Task: estimate the optB88-vdW//rev-vdW-DF2 result for *CH4 → *CH3 + *H on Mo(321) predosed with carbon to 5.4 atoms nm⁻² (cell cross-section 1.11 nm^2) (remark: the same calculation in rev-vdW-DF2 missed its lab check on clean surfaces' barriers; the layer has a lower arrangement that the search missed; the surface itself rearranges; counts from the reactant's rearranged layer; any barrier to entering the layer is left out).
Answer: saddle-point energy with respect to the gaseous reactant 0.01 eV

Task: estimate the RPBE//rev-vdW-DF2 result for the reaction Ru(tmm)(CO)3* → Ru(CH2C(CH)CH2)(CO)3* + H* on Ru(0001) precovered with 7.5 NH per nm² (1.59 nm² cell, tmm: trimethylenemethane).
Answer: saddle-point energy with respect to the gaseous reactant 0.82 eV and coverage-induced shift of the transition-state energy from its clean-surface value, both relative to the gas phase 1.30 eV

Task: estimate the rev-vdW-DF2 result for the reaction Ir(acac)3* → Ir(CH3C(O)CC(CH3)O)(acac)2* + H* on Ir(111) precovered with 3.7 NH per nm² (1.61 nm² cell, acac: acetylacetonate) (remark: this method missed its lab check on clean surfaces' barriers; the layer rearranges into a higher form than its reference, and a lower one may exist; the search may have missed a lower arrangement of the layer; any barrier to entering the layer is left out).
Answer: saddle-point energy with respect to the gaseous reactant -0.60 eV

Q: What does rev-vdW-DF2 give for BHF2(a) → BHF(a) + F(a) on the Rh(111) facet (remark: this method missed its lab check; only an estimate, as no saddle converged; a reactant or product has no intact minimum)?
A: The saddle-point energy with respect to the gaseous reactant is 0.09 eV.

Task: estimate the optB88-vdW//rev-vdW-DF2 result for the conversion of cyclo[CH(SiH3)CHCHCHCH]* to cyclo[CH(SiH2)CHCHCHCH]* + H* over RhSi(011) (MnP prototype, Si-terminated, axes b < a < c) (remark: the same calculation in rev-vdW-DF2 missed its lab check; the barrier may be too low, as DFT didn't follow the whole path; it probably has a faster way to split).
Answer: saddle-point energy with respect to the gaseous reactant -1.53 eV

Q: What does optB88-vdW//rev-vdW-DF2 give for Si2H6* → SiH3SiH2* + H* on O-precovered, Si-terminated tetragonal MoSi2(112) (7.3 O/nm²) (cell cross-section 1.24 nm^2) (remark: the same calculation in rev-vdW-DF2 missed its lab check on clean surfaces' barriers; the layer has a lower arrangement that the search missed; the surface itself rearranges; counts from the reactant's rearranged layer; may include a further rebuilding of the surface; a lower path may have been missed; any barrier to entering the layer is left out)?
A: The saddle-point energy with respect to the gaseous reactant is -0.13 eV.

Q: What does RPBE//rev-vdW-DF2 give for the reaction Al(CH3CH(CH2)CH3)2(iPr-amd)* → Al(CH3CH(CH2)CH3)2* + iPr-amd* on Al-terminated θ-CuAl2(001) (iPr-amd: N,N'-diisopropylacetamidinate)?
A: The saddle-point energy with respect to the gaseous reactant is 1.54 eV.

Q: What does RPBE//rev-vdW-DF2 give for Al(N(CH3)2)2(C5H7O2)* → Al(N(CH3)2)2* + C5H7O2* on RhAl(110) (Al/Rh termination, C5H7O2 = acetylacetonate) (acac: acetylacetonate) (remark: the saddle has no imaginary mode on a rigid slab; the barrier may be too low, as DFT didn't follow the whole path; a much lower path may exist)?
A: The saddle-point energy with respect to the gaseous reactant is 1.86 eV.